Calculations on Mo₃HfN₂ (P4mm, No. 99) with PET-OMat-S (machine-learned potential) yield an E_f of -0.7 eV per atom.